DFT results

When V_O defect in the interface region of a-HfO<sub>2</sub> on a-InGa<sub>3</sub>Zn<sub>2</sub>O<sub>8</sub> (distance from interface 1 into the amorphous HfO<sub>2</sub>: 0.2 Å) is calculated with TASK (remark: one site in one model; one charge is only metastable; includes a wider rearrangement of the stack; a lower structure may be missing; the same calculation in HSE06 missed its lab check), the transition level above valence band of amorphous InGa3Zn2O8 (+2/0) is 3.31 eV.